Compound & System & Theory & Remark & Result \\
\hline
Al(CH$_{3}$CH(CH$_{3}$)O)Cl adsorbate on the Al$_{3}$Ti(110) slab with a terminating Al layer & - & r2SCAN+rVV10//rev-vdW-DF2 & the same calculation in rev-vdW-DF2 missed its lab check & formation energy relative to Al(s), CH$_{4}$(g), H$_{2}$O(g), HCl(g) and H$_{2}$(g) -1.56 eV \\
pristine Cu(111) & ordered monolayer of the carboxylic acid C7HF5O2 (R-COOH → RCOO* + ½ H2, R = pentafluorophenyl), coverage 2.6 molecules nm⁻², 1 per surface cell & BEEF-vdW on rev-vdW-DF2 geometries & not checked against measurements & energy change per molecule on reaction of the gas with the uncoated surface (negative if energy is released) -0.63 eV; substrate work function before coating 4.99 eV \\
bare Co(0001) surface & reaction Ru(tmm)(CO)3 → C7H5O3Ru* + H* (by C-H scission; Ru(tmm)(CO)3 = tricarbonyl(trimethylenemethane)ruthenium) at a full inhibitor layer of acetylacetone (enol) (bound by Hacac → C5H7O2* + ½ H2; 2.7 per nm²), less one molecule per cell,, cell footprint 1.47 nm², gas pressure set to 10 Pa & transition-state theory on optB88-vdW//r2SCAN+rVV10 & not checked against measurements; an unconfirmed saddle; no path to this product was searched; the inhibitors move aside, over an unknown barrier; with estimated vibrations & log10(k_−1/s⁻¹) for the reverse step at 250 °C 5.7 \\
gas-phase decomposition of the NbO(OH)⁻ anion to OH⁻ and neutral NbO & - & ωB97M-V//ωB97X-D3(BJ) & not checked against measurements; a ground state's spin is unsure & reaction energy for dissociation at 0 K 4.06 eV \\
gas-phase reaction AlH2(CF3) → AlH(CF3) + H & - & ωB97M(2)//PBE0-D3(BJ) & not checked against measurements & bond dissociation enthalpy, ΔH_298 355.1 kJ/mol \\
clean (100) surface of TiN & reaction RuCp2 → C10H9Ru* + H* (by C-H scission, on the surface's metal atoms; RuCp2 = bis(cyclopentadienyl)ruthenium) at a full inhibitor layer of acetic acid (bound by AcOH → C2H3O2* + ½ H2; 5.6 per nm²), less one molecule per cell,, cell footprint 1.78 nm², gas pressure set to 10 Pa & transition-state theory on r2SCAN+rVV10 & not checked against measurements; from a constrained structure, not a true saddle; other bonds change too; with estimated vibrations & log10(k_−1/s⁻¹) for the reverse step at 250 °C 12.5 \\
free pair of neutral manganese atoms & lowest-lying state found, measured from the free-atom dissociation limit & scalar-relativistic PBE0 & not checked against measurements & V(r = 0.5 Å) 1073.3 eV; V(r = 0.6 Å) 536.3 eV; V(r = 0.7 Å) 285.0 eV; V(r = 0.8 Å) 160.8 eV; V(r = 0.9 Å) 92.99 eV; V(r = 1 Å) 53.93 eV \\
baddeleyite-type HfO$_{2}$ & Mg$_{Hf}$ center, q = 0, point group C1 & RPBE at r2SCAN's lattice & - & mean Mg–O distance (defect Mg to 4 O neighbours) 2.064 angstrom; bond length r(O–O) in the defect center 1.501 angstrom \\
isolated neutral S–As atom pair & lowest-lying state found, unrestricted orbitals & scalar-relativistic r2SCAN & - & ⟨S²⟩ at 1.8 Å 0.76; ⟨S²⟩ at 2 Å 0.76 \\
amorphous InGaZnO4 & O atom (bonded to 2 In and 1 Ga; 3.91 Å from the defect) at an O vacancy holding two H (charge 0; as two H on metals; the missing O was bonded to 2 In, 1 Ga and 1 Zn; nearest metals Ga at 2.1 Å, In at 2.2 Å, Zn at 2.3 Å, In at 2.5 Å and Zn at 3.2 Å) & LAK on r2SCAN geometries & such values missed their lab check; a learned potential made the glass; the sign means little, as η is near 1 & ¹⁷O quadrupole coupling constant (C_Q) 3.49 MHz \\
Si(110) surface with all other sites capped by H & band of the Si-H stretch of SiH bonded to three Si (2 modes per cell) at the reacting site before the step SiH2Cl2(g) → SiHCl2* + H* (at two bonded surface atoms (bare Si and bare Si)), 1.3 nm² supercell & r2SCAN+rVV10 & - & average interatomic distance in the bonds that stretch 1.496 angstrom; Cartesian interatomic force constant along the bond 15.7 eV/Å² \\
Cr(CO)6 adsorbed on hydroxylated α-Al2O3(0001), with 15.3 bridging OH per nm² & coverage 0.73 per nm², intact & r2SCAN+rVV10 & - & shortest H···O hydrogen-bond distance (surface O-H donor) 2.19 angstrom \\
isolated neutral Zn–Pd atom pair & lowest electronic state found, classical scattering, repulsive part of the potential, vs. center-of-mass energy & scalar-relativistic Hartree-Fock & not checked against measurements & MTCS at 100 eV 4.32 Å²; MTCS at 300 eV 2.69 Å²; MTCS at 1000 eV 1.46 Å²; MTCS at 3000 eV 0.793 Å² \\
isolated neutral Cd–In atom pair & lowest-energy state found, zero impact parameter, as a function of c.m. collision energy & scalar-relativistic Hartree-Fock & not checked against measurements & distance of closest approach r$_{0}$ at E = 1 eV 2.462 angstrom; distance of closest approach r$_{0}$ at E = 3 eV 2.157 angstrom; distance of closest approach r$_{0}$ at E = 10 eV 1.817 angstrom; distance of closest approach r$_{0}$ at E = 30 eV 1.529 angstrom; distance of closest approach r$_{0}$ at E = 100 eV 1.243 angstrom; distance of closest approach r$_{0}$ at E = 300 eV 0.979 angstrom \\
F-terminated bixbyite Y$_{2}$O$_{3}$(111) (3.1 F nm⁻²) & reaction Y* + 3 F* + 3 Sn(acac)2(g) → Y vacancy + Y(acac)3(g) + 3 SnF(acac)(g) at a top Y atom (originally bonded to 3 O and 3 F), surface unit cell of 1.94 nm² & RPBE//r2SCAN+rVV10 & r2SCAN+rVV10 missed its lab check on which materials etch & overall reaction energy per atom removed 3.77 eV \\
surface reaction cyclo[CH(SiH$_{3}$)CHCHCHCH]* → (C5H5)* + SiH$_{3}$* over the Si-terminated (111) plane of NiSi$_{2}$ & - & harmonic transition-state theory on r2SCAN+rVV10//rev-vdW-DF2 & the same calculation in rev-vdW-DF2 missed its lab check on barriers & log10 of the rate constant of the forward reaction in s⁻¹ at 200 °C -1.5; log10 of the rate constant of the forward reaction in s⁻¹ at 300 °C 1.1; log10 of the rate constant of the forward reaction in s⁻¹ at 400 °C 3.0; 300 °C reverse rate constant per site at unit coverages, log10(k/s⁻¹) -2.5; log10 γ at 300 °C, γ = reaction probability per gas-surface collision -4.7 \\
beta-Si$_{3}$N$_{4}$ & Nb$_{Si}$ center, spin magnetic moments of 0 and 1 μB in charge states -3 and -4, respectively, metastable in charge state -3 & DD-r2SCAN + one-dimensional multiphonon theory with HSE06 coupling & one charge is never the lowest (negative U); an unsure charge correction; the repulsion is overstated; such values missed their lab check badly, and real capture can be far faster & σ$_{n}$(T = 300 K) for direct multiphonon capture of an electron at a defect of charge -3 2.7e-24 cm² \\
interstitial H in amorphous In-Ga oxide (In:Ga = 1:2) & 180-atom sample no. 4 & r2SCAN + transition-state theory & a learned potential made the glass; the activation energy is too high, to judge by measurements & activation energy of the defect diffusion coefficient, charge +1, 100–400 °C 1.44 eV; log D$_{0}$ (base 10, D$_{0}$ in cm²/s) from the Arrhenius relation D = D$_{0}$ exp(-E$_{a}$/kT), q = +1, 100 to 400 °C -1.9 \\
an isolated pair of neutral Se and Xe atoms & lowest electronic state found & scalar-relativistic r2SCAN & - & E(HOMO) at a distance of 0.7 Å -3.72 eV; E(HOMO) at a distance of 0.8 Å -3.74 eV; E(HOMO) at a distance of 0.9 Å -3.89 eV; E(HOMO) at a distance of 1 Å -4.08 eV; E(HOMO) at a distance of 1.1 Å -4.24 eV; E(HOMO) at a distance of 1.2 Å -4.38 eV \\
interstitial H near the interface of Si3N4 on the polar faces of GaN & 0.0 Å into the amorphous Si3N4 from interface 2, the N face, (000-1), of GaN against Si3N4, bonded to 1 N at charge +1, bonded to 1 N at charge -1 & HSE06 & one site in one model; a metastable level; the H stays a proton, with its electrons on the stack's own atoms; this method missed its lab check & energy of the 0/-1 transition level relative to the valence-band edge of GaN 0.73 eV; trap depth below the GaN conduction band edge, 0/-1 transition 2.48 eV; ε(0/-1) − E$_{VBM}$, a-Si$_{3}$N$_{4}$ 0.44 eV; CTL (0/-1) depth below the a-Si$_{3}$N$_{4}$ CBM 4.00 eV \\
SiMe3(OEt) adsorbed on amorphous SiO2 with 2.1 OSiMe3 and 2.1 OH per nm² & coverage 0.69 per nm², intact & r2SCAN+rVV10 & one small patch, and a learned potential made the glass; the surface is metastable, as it has a lower form & shortest H···O hydrogen-bond distance (surface O-H donor) 1.69 angstrom; largest Δd(Si-O) on adsorption 0.025 angstrom; largest Δd(C-O) on adsorption 0.015 angstrom; largest Δd(Si-C) on adsorption -0.010 angstrom \\
C-alloyed SrTiO$_{3}$ perovskite with 1 C on the Ti sublattice per 8 formula units & stress-free, space group P1, pseudocubic axes a ≤ b ≤ c & LDA & not checked against measurements & lattice parameter a 3.855 angstrom; lattice constant b 3.865 angstrom; c 3.867 angstrom; V$_{cell}$/Z 57.61 Å^3; ⟨B–X–B⟩ angle (B = octahedral cation, X = bridging anion) 166.7 °; greatest deviation of any interaxial angle from 90° 0.8 ° \\
the gas-phase dissociative ionization e⁻ + InHMe2 → InHMe + CH3⁺ + 2 e⁻ & - & ωB97M-V//ωB97X-D3(BJ) & not checked against measurements & thermodynamic threshold (T = 0 K) 12.49 eV \\
surface reaction Mo(N(CH$_{3}$)$_{2}$)4(ads) → Mo(CH$_{3}$NCH$_{2}$)(N(CH$_{3}$)$_{2}$)3(ads) + H(ads) on Mo(110) at a preadsorbed C coverage of 9.1 nm⁻² & 1.75 nm² surface supercell & RPBE//rev-vdW-DF2 & the layer has a lower arrangement that the search missed; the surface itself rearranges; counts from the reactant's rearranged layer; may include a further rebuilding of the surface & apparent activation barrier, referenced to the gas-phase reactant -0.64 eV \\
the gas-phase reaction Al(C2H5)3 → Al(C2H5)2 + C2H5 & - & a collision-limit estimate on PBE0-D3(BJ) with Lindemann falloff & not checked against measurements & upper bound on the rate constant as log10(k/s⁻¹), 300 °C, 100 Pa N$_{2}$ -7.7 \\
beta-Ga$_{2}$O$_{3}$ & Te$_{O}$ center, O site surrounded by 3 Ga atoms averaging 1.91 Å away, m$_{tot}$(q = +5) = 1 μB, m$_{tot}$(q = +4) = 0 μB & HISS & it has rearranged away from the named sites; one charge is never the lowest (negative U); the same atoms are lower as another defect; an unsure charge correction; such values missed their lab check & 0 K emission peak width (FWHM) for capture of a CBM electron by the +5 charge state 0.48 eV \\
Zn at the coincidence interface of Rh(111) with β-Si3N4(0001) & one solute atom per 1.56 nm², matched at 25:3 surface cells, rotated by 30°, Si3N4 strained by 2% and 2% & r2SCAN & not checked against measurements; an idealized interface, with no sites tried inside the Si3N4 & solute binding energy at the most stable site relative to a substitutional site in bulk Rh, negative if bound -0.54 eV \\
4H-SiC & B$_{C}$ center, substitutional site 2a, coordination number 4 with Si ligands, mean bond length at the site 1.89 Å & r2SCAN & - & Bader charge of the B atom in charge state 0 -2.67 e; Bader charge of the B atom in charge state -1 -2.94 e \\
amorphous indium gallium zinc oxide with an atomic ratio of In:Ga:Zn = 4:1:1 & Ga atom (bonded to 4 O; 3.59 Å from the defect) at an O vacancy (charge 0; the missing O was bonded to 3 In and 1 Zn; nearest metals In at 1.9 Å, In at 2.0 Å, In at 2.4 Å, Zn at 2.7 Å and Ga at 3.6 Å) & LAK on r2SCAN geometries & such values missed their lab check; a learned potential made the glass; it may ionize in a larger cell & C_Q (e²qQ/h) of ⁷¹Ga -13.1 MHz \\
reaction of surface-bound Mo(NH)I$_{2}$ with one hydrogen adatom that leaves Mo(NH)I and HI adsorbed on the Mo/N-terminated (001) face of beta-phase Mo$_{2}$N & - & r2SCAN+rVV10//rev-vdW-DF2 & the same calculation in rev-vdW-DF2 missed its lab check; the program warned about an electronic state; only an estimate, as no saddle converged & activation barrier with respect to the separately adsorbed reactants 2.29 eV \\
the gas-phase dissociative electron attachment e⁻ + OCH2CF3 → CF3CH2 + O⁻ & parent molecule: 2,2,2-trifluoroethoxyl radical & PBE0-D3(BJ)//ωB97X-D3(BJ) & not checked against measurements & thermodynamic threshold (T = 0 K) 2.55 eV \\
otherwise H-covered Si(001)-2×1 & reaction Si2H6(g) → Si2H5* + H* (dissociative adsorption) at the two atoms of one dimer (bare Ge and bare Ge), 2.36 nm² cell & r2SCAN+rVV10 & this method missed its lab check on barriers & transition-state energy relative to the adsorbed state 0.40 eV; transition state energy with respect to the isolated reactants -0.03 eV; energy barrier of the reverse step 1.87 eV; effective energy barrier (largest climb from any state to any later state on the path) 0.40 eV \\